Calculated properties

* aqueous half-reaction [MoOF5(OH)]²⁻ + e⁻ ⇌ [MoOF5(OH)]³⁻: ωB97M-V/SMD//B3LYP-D4 with 12 explicit outer waters (remark: the method's mean absolute error on like measurements is 0.19 V) standard reduction potential vs SHE -0.16 V
* aqueous half-reaction [Fe(C2H9N2)(OH)(H2O)4]³⁺ + e⁻ ⇌ [Fe(C2H8N2)(H2O)4]²⁺ + H2O, ligand, in any protonation state: ethylenediamine: LC-ωPBE-D3(BJ)/SMD//B3LYP-D4 with no outer waters and a literature proton hydration energy (remark: the same calculation in ωB97M-V/SMD missed its lab check; the method's mean absolute error on like measurements is 0.44 V) standard reduction potential vs SHE 1.43 V
* the aqueous half-reaction [Ti(OH)4(H2O)2] + H⁺ + e⁻ ⇌ [Ti(OH)3(H2O)3]: PBE0-D3(BJ)/SMD//B3LYP-D4 with 12 explicit outer waters (remark: the method's mean absolute error on like measurements is 0.19 V) standard reduction potential vs SHE -0.10 V
* aqueous half-reaction [CoF4(H2O)2]⁻ + e⁻ ⇌ [CoF4(H2O)2]²⁻: ωB97M-V/SMD//B3LYP-D4 with 12 explicit outer waters (remark: the method's mean absolute error on like measurements is 0.19 V) standard reduction potential vs SHE 1.41 V
* the aqueous half-reaction [Pd(OH)3(H2O)3]⁺ + 2 H⁺ + 2 e⁻ ⇌ [Pd(OH)(H2O)3]⁺ + 2 H2O: DLPNO-CCSD(T)/CBS//B3LYP-D4 plus ωB97M-V/SMD solvation with no outer waters (remark: the same calculation in ωB97M-V/SMD missed its lab check; the method's mean absolute error on like measurements is 0.29 V) standard reduction potential vs SHE 1.61 V
* the aqueous half-reaction [Co(OH)3(H2O)3] + e⁻ ⇌ [Co(OH)3(H2O)]⁻ + 2 H2O: ωB97M-V/SMD//B3LYP-D4 with no outer waters and a literature proton hydration energy (remark: this method missed its lab check; the method's mean absolute error on like measurements is 0.49 V) standard reduction potential vs SHE 1.07 V
* the aqueous half-reaction [Sn(OH)3(H2O)3]⁺ + 2 e⁻ ⇌ [Sn(OH)3]⁻ + 3 H2O: LC-ωPBE-D3(BJ)/SMD//B3LYP-D4 with no outer waters and a literature proton hydration energy (remark: the same calculation in ωB97M-V/SMD missed its lab check; the method's mean absolute error on like measurements is 0.44 V) standard reduction potential vs SHE -0.08 V
* electrode reaction [Ce(OH)3(H2O)4]⁺ + H⁺ + e⁻ ⇄ [Ce(OH)2(H2O)5]⁺ in aqueous media: r2SCAN-D4/SMD//B3LYP-D4 with no outer waters (remark: the same calculation in ωB97M-V/SMD missed its lab check; the method's mean absolute error on like measurements is 0.26 V; Ce's f orbital was held fixed, which can move it by several kJ/mol) standard reduction potential vs SHE 0.29 V
* aqueous half-reaction [Cu(CH2N5)2(H2O)3] + e⁻ ⇌ [Cu(CH2N5)2]⁻ + 3 H2O, ligand, in any protonation state: 5-aminotetrazolate: LC-ωPBE-D3(BJ)/SMD//B3LYP-D4 with no outer waters and a literature proton hydration energy (remark: the same calculation in ωB97M-V/SMD missed its lab check; the method's mean absolute error on like measurements is 0.44 V) standard reduction potential vs SHE 0.90 V
* aqueous half-reaction [IrCl6]²⁻ + e⁻ ⇌ [IrCl6]³⁻: PBE0-D3(BJ)/SMD//B3LYP-D4 with 12 explicit outer waters (remark: the method's mean absolute error on like measurements is 0.19 V) standard reduction potential vs SHE 1.01 V
* aqueous half-reaction [MoF5(H2O)] + e⁻ ⇌ [MoF5(H2O)]⁻: r2SCAN-D4/SMD//B3LYP-D4 with 12 explicit outer waters (remark: the method's mean absolute error on like measurements is 0.30 V) standard reduction potential vs SHE 0.53 V
* aqueous half-reaction [MoF(OH)4(H2O)]⁻ + H⁺ + e⁻ ⇌ [MoF(OH)3(H2O)2]⁻: ωB97M-V/SMD//B3LYP-D4 with no outer waters (remark: this method missed its lab check; the method's mean absolute error on like measurements is 0.49 V) standard reduction potential vs SHE -0.49 V
* aqueous half-reaction [MoOF4(OH)]⁻ + e⁻ ⇌ [MoOF4(OH)]²⁻: LC-ωPBE-D3(BJ)/SMD//B3LYP-D4 with no outer waters and a literature proton hydration energy (remark: the same calculation in ωB97M-V/SMD missed its lab check; the method's mean absolute error on like measurements is 0.44 V) standard reduction potential vs SHE 0.43 V
* the aqueous half-reaction [WO2(OH)(H2O)3]⁺ + H⁺ + e⁻ ⇌ [WO(OH)2(H2O)3]⁺: ωB97M-V/SMD//B3LYP-D4 with no outer waters (remark: this method missed its lab check; the method's mean absolute error on like measurements is 0.49 V) standard reduction potential vs SHE -0.21 V
* aqueous half-reaction [MoOF2(OH)3]²⁻ + H⁺ + e⁻ ⇌ [MoF2(OH)4]²⁻: ωB97M-V/SMD//B3LYP-D4 with 12 explicit outer waters (remark: the method's mean absolute error on like measurements is 0.19 V) standard reduction potential vs SHE -0.31 V
* aqueous half-reaction [Cu(NCS)(H2O)5]⁺ + e⁻ ⇌ [Cu(NCS)(H2O)3] + 2 H2O, ligand, in any protonation state: thiocyanate: PBE0-D3(BJ)/SMD//B3LYP-D4 with 12 explicit outer waters (remark: the method's mean absolute error on like measurements is 0.19 V) standard reduction potential vs SHE 0.49 V